r²SCAN+D3(BJ) run on NbIO4F2 (P1) (remark: doubtful: the cell and its end members may not have kept one structure) finished: energy of mixing from IO2F and NbO2F in the Cc structure = -4.703 meV/atom
r²SCAN+rVV10 run on iron cobalt platinum nitride FeCo₂PtN (No. 123) finished: net moment = 1.31 μB per atom
r2SCAN run on ordered MgAl₀.₅Ga₁.₅O₄ (No. 166) finished: lattice constant a = 5.870 Å, lattice constant c = 14.26 Å, density = 4.833 g/cm³, mean distance to the nearest neighbour = 1.948 Å, shortest distance from Al to its first shell of neighbours = 1.934 Å, longest distance from Al to its first shell of neighbours = 1.934 Å
HSE06 run on Ba2FeLi (R3m) (remark: not the ground state) finished: net moment = 0.75 μB per atom
PBEsol run on B1 cesium fluoride, uniaxially strained by -0.8% along [001] finished: energy relative to the unstrained cell = 0.246 meV/atom, uniaxial stress, positive in tension = -0.371 GPa
PBEsol run on zirconium nickel germanide ZrNi₂Ge (No. 194) finished: density of states within about 0.2 eV of the Fermi level = 0.700 states/eV per atom, shear modulus (Hill average) = 84.72 GPa, Young's modulus (Hill average) = 219.7 GPa, elastic constant C11 = 305.9 GPa, elastic constant C12 = 145.9 GPa, elastic constant C13 = 108.0 GPa
MS-B86bl run on L21 MnFe2Ga (Fm-3m) (remark: not the ground state; doubtful) finished: energy of formation = -0.01 eV per atom
WC run on CaMg3AsSe2Cl (Immm) (remark: doubtful: it includes the strain energy of another functional's geometry) finished: energy of mixing from Ca4AsSe2Cl and Mg4AsSe2Cl in the I4/mmm structure = 22.94 meV/atom
rev-vdW-DF2 run on Ca₃SeTe₂ (No. 71) finished: energy of formation = -1.85 eV per atom
PET-MAD-S 1.6 (machine-learned potential) run on yttrium tantalum antimonide YTaSb (No. 129) finished: lowest optical phonon at the zone centre (negative if imaginary) = 79.46 cm⁻¹
B3LYP+SOC run on chalcopyrite cadmium silicon arsenide, under +1.5% shear between [110] and [001] finished: lowest optical phonon at the zone centre (negative if imaginary) = 56.35 cm⁻¹
PET-OMat-S (machine-learned potential) run on Co-Ir compound CoIr₇ (No. 225) finished: shear modulus (Hill average) = 190.7 GPa, Young's modulus (Hill average) = 470.0 GPa, elastic constant C11 = 486.6 GPa, elastic constant C12 = 196.0 GPa, elastic constant C44 = 228.7 GPa, Poisson's ratio (Hill average) = 0.233
r2SCAN run on Ti-Sn compound Ti₃Sn (No. 221), (001) biaxial strain, ε = -0.8% finished: density of states within about 0.2 eV of the Fermi level = 1.253 states/eV per atom, mean Fermi velocity = 2.122 10⁵ m/s, energy relative to the unstrained cell = 0.749 meV/atom, mean in-plane stress, positive in tension = -0.697 GPa
HSE06 run on ordered Sr₀.₂₅Ca₀.₇₅Te (No. 65) finished: computed band gap = 2.36 eV
PET-MAD-S 1.6 (machine-learned potential) run on VWP2 (Imm2) finished: lowest optical phonon at the zone centre (negative if imaginary) = 171.8 cm⁻¹
N12 run on SnO₂ (tin dioxide) (No. 12) finished: energy of formation = -1.67 eV per atom [observed: SnO2 (cassiterite, P42/mnm): formation enthalpy = -581 kJ/mol (298 K)]